Simulation summary

When LiO3Sc2 (#65) is calculated with isotropic Eliashberg theory in r2SCAN, the superconducting transition temperature from isotropic Eliashberg theory is 1.9 K.